First-principles data

Compound	Symmetry	Case	Method	Remark	Result
Rh2NiGa3 (101) surface	P4/mmm	film thickness 11.3 Å	hybrid DFT (HSE06)	doubtful: it includes the strain energy of another functional's geometry	surface energy γ 1.9 J/m²
Mg2Cd2Zn4AsTe7	P1	close pair	GAM	doubtful: the moment doesn't fit the electron count, so bands are partly filled on this k-mesh	net spin magnetization integrated over the cell 0.526 μ_B; highest spin moment of any atom 0.048 μ_B